{"compound": "C₂₀H₁₀O₂", "space_group": "C2/c", "method": "r2SCAN+rVV10", "effective hole mass parallel to b [m0]": 5.3, "hole effective mass along [100] [m0]": 24}
{"compound": "C14H16B2FeO4", "space_group": "C2/m", "method": "r2SCAN+rVV10 shifted to the HSE06 gap", "refractive index nb at 589 nm": 1.69, "index of refraction at 6° to the a-axis for a wavelength of 589 nm": 1.74, "refractive index at 589 nm for light polarized nearly perpendicular to the ab plane": 1.79}
{"compound": "RbNiRhF6", "space_group": "P312", "method": "hybrid DFT (HSE06)", "theoretical minimum direct band gap [eV]": 4.67}
{"compound": "Li₂CaCrO₄", "space_group": "I4̄2m", "method": "r2SCAN+U", "formation energy per atom [eV atom⁻¹]": -2.47}
{"compound": "RaBe2H6", "space_group": "C2/c", "method": "DFT (r2SCAN)", "formation energy relative to the convex hull [meV atom⁻¹]": 0.0, "cohesive energy (E_coh) [eV atom⁻¹]": 2.88, "density [g/cm3]": 4.16, "energy of formation including the spin-orbit interaction [eV atom⁻¹]": -0.313}
{"compound": "TiAg₂", "space_group": "P4/nmm", "method": "DFT (r2SCAN)", "reflectivity (450 nm) [%]": 68, "reflectivity (550 nm) [%]": 70, "reflectivity (633 nm) [%]": 66, "reflectivity (650 nm) [%]": 65}
{"compound": "Zr4NbZn3", "space_group": "P4/mmm", "method": "DFT (r2SCAN)", "Zr 4d contribution to N(EF) in states per eV per Zr atom": 0.86, "Nb 4d contribution to N(EF) in states per eV per Nb atom": 1.36, "Zn 3d contribution to N(EF) in states per eV per Zn atom": 0.013}
{"compound": "Ca3Ag4Ga2", "space_group": "C2/m", "method": "DFT (r2SCAN)", "gallium electric field gradient (Vzz) [×10²¹ V/m²]": 8.11, "η of the EFG at Ga": 0.36, "magnitude of CQ(Ga) [MHz]": 33.5, "frequency of the uppermost Ga NQR line [MHz]": 17.1}
{"compound": "YIrSi₂", "space_group": "Immm", "method": "DFT (r2SCAN)", "ε1 at 633 nm": 5.6, "imaginary relative permittivity (2nk) at 633 nm": 14}
{"compound": "Rb₂TlAcF₈", "space_group": "P2/m", "method": "r2SCAN shifted to the HSE06 gap", "refractive index in the long-wavelength limit": 1.53, "high-frequency relative permittivity": 2.35, "optical constant n at 589 nm": 1.55, "long-wavelength refractive-index anisotropy": 0.042, "birefringence at 589 nm": 0.045, "Abbe number (νd)": 54}
{"compound": "apatite-type Ba₅Mn₃O₁₂F", "method": "r2SCAN+U shifted to the HSE06 gap", "refractive index in the long-wavelength limit": 1.89, "high-frequency relative permittivity": 3.57, "optical constant n at 589 nm": 1.94, "long-wavelength refractive-index anisotropy": 0.004, "birefringence at 589 nm": 0.007, "Abbe number (νd)": 23}
{"compound": "C11H14AuCl4NOS", "space_group": "P-1", "method": "r2SCAN+rVV10", "dNN(N–H) [Å]": 1.05, "dNN(H–C) [Å]": 1.08, "dNN(N–C) [Å]": 1.32, "nearest-neighbour C–C distance [Å]": 1.38, "dNN(C–O) [Å]": 1.45, "dNN(C–S) [Å]": 1.69}
{"compound": "C₄N₅S₃", "space_group": "P1̄", "method": "r2SCAN+rVV10", "carbon 2p occupation number per atom": 2.3, "C 2p-band center vs. VBM (occupied states) [eV]": -7.00, "nitrogen 2p occupation number per atom": 3.4, "N 2p-band center vs. VBM (occupied states) [eV]": -4.62, "sulfur 3p occupation number per atom": 3.2, "S 3p-band center vs. VBM (occupied states) [eV]": -4.91}
{"compound": "Mg6CrVO8", "space_group": "P4/mmm", "method": "r2SCAN+U", "dNN(Mg–O) [Å]": 2.08, "dNN(Cr–O) [Å]": 2.13, "dNN(V–O) [Å]": 2.13}
{"compound": "Rb₂BiPuTe₄", "space_group": "P2/m", "method": "r2SCAN+rVV10", "mean atoms-in-molecules (AIM) basin volume for Rb [Å3]": 30.1, "mean atoms-in-molecules (AIM) basin volume for Bi [Å3]": 27.0, "mean atoms-in-molecules (AIM) basin volume for Pu [Å3]": 23.7, "mean atoms-in-molecules (AIM) basin volume for Te [Å3]": 49.3}
{"compound": "Y₅Fe₂Bi", "space_group": "I4/mcm", "method": "DFT (r2SCAN)", "Y 4d contribution to N(EF) in states per eV per Y atom": 0.44, "Fe 3d contribution to N(EF) in states per eV per Fe atom": 0.24, "Bi 6s contribution to N(EF) in states per eV per Bi atom": 0.004, "Bi 6p contribution to N(EF) in states per eV per Bi atom": 0.064}